{"formula": "rhenium diffusing along a symmetric Σ3 (112)[1-10] tilt grain boundary in BCC tungsten", "xc": "DFT (r2SCAN)", "remark": "this method missed its lab check", "ΔE_sub of Re relative to the most stable Re state there [eV]": 0.00, "energy of the Re_W–V_W pair relative to the most stable Re state there [eV]": 3.02}
{"formula": "Re diffusion within the Σ5 symmetric tilt grain boundary with (310) boundary plane and [001] tilt axis in fcc Rh", "xc": "RPBE", "remark": "the same calculation in r2SCAN missed its lab check", "ΔE_sub of Re relative to the most stable Re state there [eV]": 0.00, "energy of the Re_Rh–V_Rh pair relative to the most stable Re state there [eV]": 1.34, "ΔE_int for Re (interstitial or interstitialcy, relative to the most stable Re state there) [eV]": 1.06}